First-principles data

SrLiBiTe3 (P21/m) | hybrid DFT (HSE06) | average distance from Sr to its 10 nearest neighbors: 3.580 Å